{"compound": "CrV2B6 (10-10) surface", "space_group": "P6/mmm, no. 191", "system": "4.4 Å thick", "method": "SevenNet-0 (machine-learned potential)", "surface energy [J/m²]": 3.02}
{"compound": "AuRh2Hf2 (100) surface", "space_group": "P4/mbm, no. 127", "system": "7.4 Å thick", "method": "HSE06", "remark": "doubtful: it includes the strain energy of another functional's geometry", "surface energy [J/m²]": 1.89}